Computed values

According to HSE, an O vacancy with added 2 H near the interface of Hf0.5Zr0.5O2/SiO2 on Si(001) (0.1 Å into the amorphous SiO2 from interface 2, the first interface of SiO2 with Hf0.5Zr0.5O2) (remark: one site in one model; not checked against measurements) has a binding energy (positive if bound) relative to 2 free H atoms (charge +2 before and after) of 4.74 eV, a binding energy (positive if bound) relative to 2 free H atoms (charge 0 before and after) of 6.00 eV, a binding energy (positive if bound) relative to 2 free H atoms (Fermi level at the VBM of Si) of 4.74 eV, a binding energy (positive if bound) relative to 2 free H atoms (Fermi level at mid-gap of Si) of 5.12 eV and a binding energy (positive if bound) relative to 2 free H atoms (Fermi level at the CBM of Si) of 6.00 eV.

At the r²SCAN level, a missing nitrogen atom with 2 added hydrogen atoms near the GaN(0001)/Al2O3 interface (4.1 Å into the GaN from interface 1, the Ga face, (0001), of GaN against Al2O3) (remark: one site in one model; not checked against measurements) shows a binding energy (positive if bound) relative to 2 free H atoms (Fermi level at mid-gap of GaN) of 4.58 eV and a binding energy (positive if bound) relative to 2 free H atoms (Fermi level at the CBM of GaN) of 4.51 eV.

According to r²SCAN, a Si vacancy with added 2 H near the interface of HfO2/SiO2 on Si(001) (3.0 Å into the Si from interface 1, the upper (001) face of Si against SiO2) (remark: one site in one model; a nearby site is lower; a lower state of another sort isn't counted; not checked against measurements) has a binding energy (positive if bound) relative to 2 free H atoms (charge +1 before and after) of 6.28 eV, a binding energy (positive if bound) relative to 2 free H atoms (charge 0 before and after) of 6.53 eV, a binding energy (positive if bound) relative to 2 free H atoms (charge -1 before and after) of 6.14 eV, a binding energy (positive if bound) relative to 2 free H atoms (Fermi level at the VBM of Si) of 6.48 eV and a binding energy (positive if bound) relative to 2 free H atoms (Fermi level at mid-gap of Si) of 6.50 eV.

According to r²SCAN, an O vacancy with 2 H atoms added near the interface between orthorhombic Hf0.5Zr0.5O2(100) and amorphous SiO2 (3.0 Å into the orthorhombic Hf0.5Zr0.5O2 from interface 1) (remark: one site in one model; not checked against measurements) has a binding energy (positive if bound) relative to 2 free H atoms (charge +1 before and after) of 3.83 eV, a binding energy (positive if bound) relative to 2 free H atoms (charge 0 before and after) of 5.73 eV, a binding energy (positive if bound) relative to 2 free H atoms (charge -1 before and after) of 5.65 eV, a binding energy (positive if bound) relative to 2 free H atoms (charge -2 before and after) of 5.47 eV and a binding energy (positive if bound) relative to 2 free H atoms (Fermi level at the CBM of orthorhombic Hf0.5Zr0.5O2) of 5.52 eV.

According to HISS, an O vacancy with added 2 H near the interface of SiO2 on Si(001) (model 3) (5.6 Å into the amorphous SiO2 from interface 1) (remark: one site in one model; includes a wider rearrangement of the stack; the passivant doesn't stay bonded at the defect; its depth differs with its charge; not checked against measurements) has a binding energy (positive if bound) relative to 2 free H atoms (charge +2 before and after) of 3.34 eV.

At the HSE level, V_O with 2 added H near the a-Al2O3/a-SiO2 interface (0.5 Å into the amorphous SiO2 from interface 1) (remark: one site in one model; includes a wider rearrangement of the stack; not checked against measurements) shows a binding energy (positive if bound) relative to 2 free H atoms (Fermi level at mid-gap of amorphous Al2O3) of 5.09 eV.

At the r²SCAN level, a Ga vacancy with added 2 H near the interface of pseudomorphic Al0.25Ga0.75N on GaN(0001) (4.2 Å into the Al0.25Ga0.75N from interface 1, the Ga face, (0001), of GaN against Al0.25Ga0.75N) (remark: one site in one model; not checked against measurements) shows a binding energy (positive if bound) relative to 2 free H atoms (charge 0 before and after) of 9.32 eV, a binding energy (positive if bound) relative to 2 free H atoms (charge -1 before and after) of 9.55 eV, a binding energy (positive if bound) relative to 2 free H atoms (Fermi level at mid-gap of GaN) of 9.55 eV and a binding energy (positive if bound) relative to 2 free H atoms (Fermi level at the CBM of GaN) of 7.82 eV.

At the HSE level, V_O + 2 H near the m-HfO2(001)/a-SiO2 interface (0.7 Å into the monoclinic HfO2 from interface 1) (remark: one site in one model; not checked against measurements) shows a binding energy (positive if bound) relative to 2 free H atoms (charge +2 before and after) of 4.91 eV, a binding energy (positive if bound) relative to 2 free H atoms (charge +1 before and after) of 3.84 eV, a binding energy (positive if bound) relative to 2 free H atoms (charge 0 before and after) of 5.87 eV, a binding energy (positive if bound) relative to 2 free H atoms (Fermi level at mid-gap of monoclinic HfO2) of 4.91 eV and a binding energy (positive if bound) relative to 2 free H atoms (Fermi level at the CBM of monoclinic HfO2) of 6.18 eV.

At the HISS level, V_O with 2 added H near the a-ZrO2/a-Al2O3 interface (0.1 Å into the amorphous Al2O3 from interface 1) (remark: one site in one model; not checked against measurements) shows a binding energy (positive if bound) relative to 2 free H atoms (charge +1 before and after) of 4.90 eV, a binding energy (positive if bound) relative to 2 free H atoms (charge 0 before and after) of 5.49 eV, a binding energy (positive if bound) relative to 2 free H atoms (charge -1 before and after) of 5.56 eV, a binding energy (positive if bound) relative to 2 free H atoms (charge -2 before and after) of 5.60 eV and a binding energy (positive if bound) relative to 2 free H atoms (Fermi level at the CBM of amorphous ZrO2) of 5.56 eV.